| Formula | Space group | System | Theory | Remark | Result |
|---|---|---|---|---|---|
| clean (-111)-oriented monoclinic HfO2 surface | - | C atom (bonded to 2 H, O and C) of intact adsorbed EtOH, adsorption density 0.76 nm⁻² | r²SCAN ΔSCF on r²SCAN+rVV10 geometries | not checked against measurements | core-level C 1s binding-energy shift (relative to C bonded to 2 H, O and C in gaseous EtOH) -0.45 eV; initial-state part of the C 1s shift (relative to C bonded to 2 H, O and C in gaseous EtOH) 0.95 eV; final-state (screening) part of the C 1s shift (relative to C bonded to 2 H, O and C in gaseous EtOH) -1.40 eV |
| vitreous SiO2 | - | reaction Si-O + NH3 → Si-NH2 + H-O of one molecule with one Si-O bond, after reaction at a typical 1.63 Å bond between the Si under attack (4 O neighbors) and the leaving O (2 Si neighbors, bond angle 125°) | r²SCAN+rVV10 | a learned potential made the glass; other bonds change too | d(Si–O) between the attacked and leaving atoms 2.69 angstrom; d(Si–N) between the attacked atom and the N from the molecule 1.77 angstrom; distance between the N of the molecule and the transferred H 3.21 angstrom; leaving O–transferred H separation 0.97 angstrom |
| W((CH3)3CN)(N(CH3)2)2 adsorbed on Si-terminated tetragonal WSi2(112) | - | - | r²SCAN+rVV10//rev-vdW-DF2 | the same calculation in rev-vdW-DF2 missed its lab check | ΔE_form (ref. W(s), CH4(g), NH3(g), H2(g)) 4.67 eV |
| Pca2₁ ZrO2 with 3.12% Pb on cation sites, compensated by vacancies on 1.56% of O sites | - | mechanically free, single SQS configuration Zr31PbO63, uniform polarization flip, spacer layers turn polar and polar layers turn into spacers | GGA-PBEsol | the same calculation in r2SCAN+rVV10 missed its lab check; real films switch at far lower fields | intrinsic coercive field from max. dE/dP along the path, forward switching 9.2 MV/cm; Ec,int from the path's maximum slope, backward direction 7.3 MV/cm |
| reaction SiF3-SiH3 + OH⁻ (Si-Si cleavage, aqueous, Si cluster model) | - | plus 3 explicit H2O, etchant conc. 1 M, proceeding associatively | ωB97M-V/C-PCM//B3LYP-D4 | this method missed its lab check | Gibbs energy of activation at 25 °C taken as the largest increase from the reactants or any preceding minimum 67.6 kJ mol⁻¹; lg(k/s⁻¹) per bond from Eyring theory at 25 °C and c(etchant) = 1 mol/L 1.0 |
| the aqueous cleavage of the Si-O bond of SiF3-OSi(OH)3 (a cluster model of SiO2) by acid hydrolysis with H3O⁺ | - | 3 further explicit waters, etchant at 1 mol/L, associative path | ωB97M-V/C-PCM//B3LYP-D4 | this method missed its lab check; probably too high, as the hydronium must stay beside the bond | free energy of the pre-reaction complex with respect to the isolated reactants at 25 °C 38.0 kJ mol⁻¹; relative Gibbs energy of TS1 (Si-O formation, 25 °C, separated reactants taken as zero) 59.3 kJ mol⁻¹; G_rel of the 1st intermediate (adduct, T = 25 °C, referenced to separated reactants) 52.7 kJ mol⁻¹; G_rel of the 2nd TS (2 H transfers, T = 25 °C, zero at isolated reactants) 69.9 kJ mol⁻¹; Gibbs free energy of the second intermediate (adduct) relative to the separated reactants at 25 °C 72.9 kJ mol⁻¹; ΔG(separated reactants → H-transfer TS3) at 25 °C 83.0 kJ mol⁻¹ |
| chromium–iridium neutral-atom pair in isolation | - | state: lowest found, energy reference: free atoms | scalar-relativistic CCSD(T) | not checked against measurements; lacks spin-orbit coupling, which matters here | pair potential V(r) at r = 1 Å 135.2 eV; pair potential V(r) at r = 1.1 Å 79.99 eV; pair potential V(r) at r = 1.2 Å 46.17 eV; pair potential V(r) at r = 1.3 Å 25.69 eV; pair potential V(r) at r = 1.4 Å 13.42 eV; pair potential V(r) at r = 1.5 Å 6.221 eV |
| 4H-silicon carbide | P63mc | N_i–O_i, 4H polytype, charge -1, Cs symmetry, local vibrational mode: the 3rd highest of 5 | r²SCAN | may lie within the host's longitudinal optical band | fractional contribution to the mode kinetic energy from a C neighbour 1.42 Å away from the N of the defect 0.35; fractional contribution of the defect's oxygen atom to the kinetic energy of the mode 0.34; fractional contribution of the defect's nitrogen atom to the kinetic energy of the mode 0.12; mode kinetic energy fraction on the larger contributor of 2 nearby C atoms 0.04; modal KE fraction (nearby C, lower value of 2) 0.03; fractional contribution to the mode kinetic energy from a Si neighbour 1.69 Å away from the N of the defect 0.02 |
| tin at the Σ5 (310)[001] symmetric tilt grain boundary in bcc molybdenum | - | segregation site: most open Mo, boundary area per solute atom = 0.78 nm² | r²SCAN | this method missed its lab check | E_seg relative to a substitutional site in bulk Mo (negative if bound) -0.65 eV |
| Ti adatom on freestanding monolayer 1T-PtS2 | - | - | rev-vdW-DF2 | the same atoms are lower as another defect; one charge is never the lowest in HSE06 (negative U); such values missed their lab check | E(1+/0) - E_VBM 0.15 eV; E_CBM - E(1+/0) 1.61 eV; defect level ε(+1/0) with respect to the vacuum level -6.41 eV |
| amorphous Ga-Zn oxide (Ga:Zn = 1:1) | - | Zn atom (neighbours O at 1.91, 1.96 and 1.97 Å; nearest metal Zn at 2.85 Å; 2.38 Å from the defect) at an O vacancy holding one H (charge 0; as H on metal; the missing O was bonded to 1 Ga and 3 Zn; nearest metals Ga at 1.9 Å, Zn at 2.4 Å, Zn at 2.6 Å, Ga at 2.8 Å and Zn at 2.9 Å) | r²SCAN | not checked against measurements; a learned potential made the glass; the isotropic part lacks core polarization; this form is never the stable one in HSE06 | Fermi contact term a_iso for ⁶⁷Zn 140 MHz; ⁶⁷Zn HFC tensor principal value of least magnitude 130 MHz; zinc-67 principal hyperfine parameter A of intermediate magnitude 134 MHz; zinc-67 principal hyperfine parameter A of largest magnitude 155 MHz |
| Cu | Fm-3m | Mo-P pair (Mo on Cu's site and P on Cu's site), 108-site supercell, 4.46 Å apart, on lattice sites 4.37 Å apart, sharing 2 host neighbours | RPBE on rescaled r²SCAN geometries | the same calculation in r2SCAN missed its lab check on indium's pairs in Cu and Ag | E_bind (> 0 attractive, < 0 repulsive) 0.094 eV |
| gaseous SnH3(iPr)⁺ | - | doublet, in loosely held pieces, cation of: trihydrido(isopropyl)tin | ωB97X-D3(BJ) | - | ZPVE 3.039 eV |
| reaction Co(acac)* → Co* + acac* on Al/Co-terminated CoAl(110) | - | acac: acetylacetonate | RPBE//rev-vdW-DF2 | this method puts whole depositions too far uphill; the program warned about an electronic state; may include the slab's own magnetism | ΔE of reaction with adsorbates at infinite separation 0.20 eV |
| Ti-doped m-HfO2 (P21/c), 6.25 cat% Ti | - | in-plane lattice fixed to the polar phase's (001) plane at -1% biaxial strain, most stable orientation of this phase, one Hf30Ti2O64 special quasirandom structure | r²SCAN+rVV10 | - | effective coordination number (ECN) of Ti 5.9; mean bond length at Ti sites 2.009 angstrom; effective coordination number (ECN) of Hf 6.7; mean bond length at Hf sites 2.115 angstrom; effective coordination number (ECN) of O 3.4; mean bond length at O sites 2.108 angstrom |
| Si–O bond cleavage in Si(OH)3-OSi(OH)3 (a cluster model of SiO2) by H3PO4 in aqueous solution | - | plus 3 explicit H2O, etchant conc. 1 M, proceeding associatively | ωB97M-V/C-PCM//B3LYP-D4 | this method missed its lab check; the change with temperature is unreliable | lg(k/s⁻¹) per bond from Eyring theory at 80 °C and c(etchant) = 1 mol/L 0.8; lg(k/s⁻¹) per bond from Eyring theory at 160 °C and c(etchant) = 1 mol/L 0.9 |
| Si–N bond-breaking reaction between H3PO4 and Si(NH2)2F-NHSiH3 (silicon nitride in the cluster approximation) under aqueous conditions | - | plus 6 explicit H2O, etchant conc. 1 M, proceeding associatively | ωB97M-V/C-PCM//B3LYP-D4 | this method missed its lab check; in ωB97M-V/SMD it lies below a neighboring minimum, so is no barrier from that side | Gibbs free energy of TS5 (H transfer) relative to the separated reactants at 25 °C -60.6 kJ mol⁻¹ |
| a 5-atom Ta cluster on Al(111) | - | lowest heaped or upright form | r²SCAN+rVV10 | - | closest Ta···Ta contact within the cluster 2.54 angstrom; shortest bond length to surface Al 2.56 angstrom; Σm_Hirshfeld over the cluster atoms (spin only) 0.4 μ_B; adhesion energy relative to the free cluster frozen in its supported geometry (positive = bound) 10.51 eV |
| TiO2 in the anatase structure with 1 interstitial Be accompanying 1 Be-for-Ti substitution per 8 formula units | - | most stable of the configurations tested, unstressed P1 structure, axes as in ideal anatase with a ≤ b, single-domain constant-strain values at 0 K | GGA-PBEsol | the same calculation in r2SCAN+rVV10 missed its lab check; the cell is polar, so this may be a frozen ferroelectric's response | average static dielectric constant 46.7; total (electronic + ionic) dielectric constant along a 57.9; static dielectric constant along b 58.7; static relative permittivity along the c axis 23.5 |
| cobalt | P63/mmc | uniaxial tension along [2-1-10] superimposed on a constant hydrostatic tensile stress of 2 GPa, other stress components relaxed, stress and strain relative to the hydrostatic state | RPBE | - | true tensile stress σ at ε = 10% 7.27 GPa |
| bare Ru(0001) | - | reaction HfI4 → HfI3* + I* at a full inhibitor layer of pyridine (bound by pyridine → pyridine*; 2.5 per nm²), 1.57 nm² cell, gas at 10 Pa | transition-state theory on rev-vdW-DF2//r²SCAN+rVV10 | not checked against measurements; from a constrained structure, not a true saddle; the inhibitors move aside, over an unknown barrier; with estimated vibrations | log10 of the rate constant of the reverse reaction in s⁻¹ at 250 °C 11.9; log10 of the one-way (forward) rate per site in s⁻¹ at 250 °C, with no reverse reaction 3.9 |
| hydroxylated m-ZrO2(-111) with 4.5 × 10¹⁴ bridging OH/cm² | - | reaction Zr(NMe2)4 → Zr(NMe2)3* + NMe2* (Zr(NMe2)4 = tetrakis(dimethylamido)zirconium) at a full inhibitor layer of acetic acid (bound by AcOH + OH* → C2H3O2* + H2O; 4.5 per nm²), less one molecule per cell,, lateral cell area 1.33 nm², under 10 Pa of gas | transition-state theory on ωB97M-V//r²SCAN+rVV10 | not checked against measurements; from a constrained structure, not a true saddle; in the adsorbed product the ligand only bridges to the surface; the product can fall back, so it assumes a further step that takes 1 s; with estimated vibrations | log₁₀ of the net reaction rate per surface site (s⁻¹) at 150 °C, side reactions ignored -14.6; log₁₀ of the net reaction rate per surface site (s⁻¹) at 250 °C, side reactions ignored -15.9; log₁₀ of the net reaction rate per surface site (s⁻¹) at 350 °C, side reactions ignored -16.8 |
| amorphous-phase Ga2O3 | - | Ga atom (with a share of the trapped electrons; neighbours O at 1.87, 1.90 and 1.93 Å; nearest metal Ga at 2.46 Å; 1.66 Å from the defect) at an O vacancy (charge 0; the missing O was bonded to 3 Ga; nearest metals Ga at 1.7 Å, Ga at 1.9 Å, Ga at 3.1 Å, Ga at 3.2 Å and Ga at 3.7 Å) | LAK ΔSCF on r²SCAN geometries | not checked against measurements; a learned potential made the glass; includes a lasting rearrangement of the glass | Ga 2p core-level binding energy shift relative to the Ga average in the defect-free film -0.52 eV |
| bare NiSi (010) substrate (Pnma axes, b < a, c) | - | C atom (bonded to 3 H and C; one of 4 alike) of intact adsorbed SiH3(NiPr2), adsorption density 0.89 nm⁻² | RPBE ΔSCF on r²SCAN+rVV10 geometries | not checked against measurements; the thin slab distorts; the surface is metastable, as it has a lower form | chemical shift of the carbon 1s binding energy relative to C with 3 H and one C as neighbours in SiH3(NiPr2) vapour after adding the work function of the surface without adsorbate -0.97 eV |
| vitreous Sc2O3 | - | one H2O molecule, most stable site in a single supercell, center 1.58 Å from the nearest unperturbed host atom, shortest guest–host distance d(H–O) = 1.40 Å | rev-vdW-DF2 on r²SCAN+rVV10 geometries | not checked against measurements; a learned potential made the glass; bonds of the glass change; for the intact gas, which may also react with the glass | solution energy (relative to the free gas, negative if bound) -0.32 eV |
| scission of the B–O bond in the borosilicate glass model cluster BF2-OSi(OH)3 by aqueous HF2⁻ | - | plus 3 explicit H2O, etchant conc. 1 M, proceeding associatively | LC-ωPBE-D3(BJ)/SMD//B3LYP-D4 | this method missed its lab check; rough, as its top isn't a saddle; a lower path may exist | Gibbs energy of activation at 25 °C taken as the largest increase from the reactants or any preceding minimum 114.1 kJ mol⁻¹; lg(k/s⁻¹) per bond from Eyring theory at 25 °C and c(etchant) = 1 mol/L -7.2 |
| non-crystalline In–Ga–Zn oxide with [In]:[Ga]:[Zn] = 1:2:1 | - | O atom (bonded to 1 Ga and 2 Zn; 3.42 Å from the defect) at interstitial H (charge -1; as H on metal; nearest metals Zn at 1.6 Å, In at 2.2 Å, Ga at 2.2 Å, Ga at 3.3 Å and Zn at 3.6 Å) | HSE06 on r²SCAN geometries | such values missed their lab check; a learned potential made the glass; usually not the lowest form at this charge; includes a lasting rearrangement of the glass | C_Q (e²qQ/h) of ¹⁷O 5.00 MHz |
| the gas-phase reaction CH3CCC(CH3)O → CH3C(O)CCCH2 + H | - | - | PBE0-D3(BJ) | not checked against measurements | enthalpy change for the reaction at 298 K 356.1 kJ mol⁻¹; ΔS_rxn (298 K, 1 bar) 113 J/(mol K) |
| W2C | P-31m | Ag migration by the vacancy mechanism, on W's site, paired with a vacancy of W | optB86b-vdW on r²SCAN geometries | not checked against measurements; activation energies built on it missed their lab check | Em along [001] 3.16 eV; upper-bound activation energy for migration in three dimensions 3.36 eV; highest transition-state energy among the impurity hops, referenced to the ground-state impurity–vacancy complex 2.48 eV |
| dimolybdenum nitride | I41/amd | randomly distributed N vacancies, c = 12.0/100 per lattice site, or 36% relative to N sites only | GGA-PBEsol | the perfect host distorts too; even the perfect host changes shape in PBEsol, so it may not keep this structure; a cell changed shape, which a film might not allow | RMS atomic displacement from lattice sites 0.11 angstrom; largest principal strain against the perfect crystal at equal volume (in any cell, uncertain by up to 2 points) 3.5 % |
| iridium | Fm-3m | self-supporting film (orientation (100), thickness 0.19 nm), 1 atom thick, at 300 K, current in the [011] direction | PBEsol on rescaled r²SCAN geometries | not checked against measurements; the relaxation wasn't fully converged; functionals differ widely on its moments | ballistic conductance normalised to width 11.0 G₀/nm; ballistic conductance per unit area 4.45 ×10¹⁵ S/m²; ballistic conductance per unit area relative to bulk 2.18; relative conductivity σ/σ_bulk (constant-τ approximation, same τ for both) 1.83; G↑/(G↑ + G↓) in the ballistic limit (↑ = majority spin) 45 % |
| amorphous In-Ga oxide (In:Ga = 1:5) | - | O atom (bonded to 1 In and 2 Ga; 3.97 Å from the defect) at an O vacancy holding one H (charge +1; as H on metal; the missing O was bonded to 3 Ga; nearest metals Ga at 2.0 Å, Ga at 2.2 Å, Ga at 2.7 Å, Ga at 3.0 Å and Ga at 3.3 Å) | HSE06 on r²SCAN geometries | such values missed their lab check; a learned potential made the glass; includes a lasting rearrangement of the glass | C_Q (e²qQ/h) of ¹⁷O 5.91 MHz |